First-principles data

- low quartz (silica), (S_O + C_O) complex, charge 0, atom: S with 1 C at 1.78 Å and 2 Si at 2.16 to 2.23 Å, part of the defect: r²SCAN ΔSCF (remark: such values missed their lab check, which had only other elements) S 2p core-level shift with respect to S_O in the 0 charge state 1.65 eV, S 2p BE shift due to initial-state effects, relative to the S-on-O defect at q = 0 1.92 eV, S 2p XPS shift due to final-state effects (referenced to sulfur substituting for oxygen in the 0 charge state) -0.27 eV
- 2H-molybdenum disulfide (P63/mmc), point defect Ti_Mo, 2H polytype, at the measured lattice, charge -2, atom: S with 1 Ti at 2.40 Å and 2 Mo at 2.41 Å, 2.4 Å from the defect: PBEsol ΔSCF on r²SCAN geometries (remark: such values missed their lab check, which had only other elements) S 2p binding energy shift with respect to the pristine bulk -1.27 eV
- a-Al2O3 on monolayer MoS2, S atom (bonded to 3 Mo at 2.38 to 2.40 Å; 3.2 Å from the defect's centre; 1.5 Å into the monolayer MoS2 from the interface) at an O dangling bond (backed by one Al) (charge -1; 1.3 Å into the amorphous Al2O3 from the interface) in a stack: PBEsol ΔSCF on HSE06+D3(BJ) geometries (remark: atoms' shifts narrowly missed their lab check; one small model of the interface) core-level S 2p binding-energy shift (relative to the mean line inside the monolayer MoS2 without the defect) -0.06 eV, initial-state part of the S 2p shift (relative to the mean line inside the monolayer MoS2 without the defect) -0.10 eV, final-state (screening) part of the S 2p shift (relative to the mean line inside the monolayer MoS2 without the defect) 0.04 eV
- 2H-tungsten disulfide, (H_i + C_S) complex, 2H polytype, at the measured lattice, charge -1, atom: S with 3 W at 2.40 Å and 1 C at 2.77 Å, 2.8 Å from the defect: PBEsol ΔSCF on r²SCAN geometries (remark: such values missed their lab check, which had only other elements) S 2p binding energy shift with respect to the pristine bulk -0.54 eV
- diamond-cubic Ge (Fd-3m), S on Ge's site next to interstitial O, at the measured lattice, charge 0, atom: S with 3 Ge at 2.32 to 2.41 Å and 1 O at 2.91 Å, part of the defect: PBEsol ΔSCF on r²SCAN geometries (remark: such values missed their lab check, which had only other elements; one k-point can split like atoms by about 0.3 eV; less sure, as charge may have moved towards the hole) S 2p core-level shift with respect to S_Ge in the 0 charge state -0.14 eV
- monoclinic gallium oxide, (Ga_i + S_O) complex, charge +1, on the Ga site with 6 O at 1.94 to 2.08 Å and the O site with 3 Ga at 1.84 to 1.94 Å, atom: S with 4 Ga at 2.25 to 2.31 Å and 3 O at 2.85 to 2.90 Å, part of the defect: HSE06 ΔSCF on r²SCAN geometries (remark: such values missed their lab check, which had only other elements) S 2p core-level shift with respect to S_O in the 0 charge state 0.71 eV
- monoclinic HfO2 (P21/c), S on O's site next to interstitial H, charge +1, on the O site with 3 Hf at 2.04 to 2.14 Å, atom: S with 5 Hf at 2.37 to 3.20 Å and 8 O at 2.67 to 3.02 Å, part of the defect: PBEsol ΔSCF on r²SCAN geometries (remark: such values missed their lab check, which had only other elements) S 2p core-level shift with respect to S_O in the 0 charge state 0.30 eV
- diamond cubic silicon, (O_i + S_Si) complex, charge +2, atom: S with 4 Si at 2.33 to 2.47 Å and 1 O at 2.84 Å, part of the defect: r²SCAN ΔSCF (remark: such values missed their lab check, which had only other elements; one k-point can split like atoms by about 0.3 eV; less sure, as charge may have moved towards the hole) S 2p core-level shift with respect to S_Si in the 0 charge state 1.36 eV, S 2p XPS shift due to final-state effects (referenced to sulfur substituting for silicon in the 0 charge state) 0.19 eV
- a-SiO2 on monolayer MoS2, S atom (bonded to 1 O at 1.57 Å and 3 Mo at 2.36 to 2.38 Å; 1.6 Å from the defect's centre; 1.2 Å into the monolayer MoS2 from the interface) at an O dangling bond (backed by one Si) (charge +1; 0.3 Å into the amorphous SiO2 from the interface) in a stack: r²SCAN ΔSCF on HSE06+D3(BJ) geometries (remark: atoms' shifts narrowly missed their lab check; one small model of the interface; atoms move off their sites) change in the same atom's S 2p binding energy on introducing the defect 3.21 eV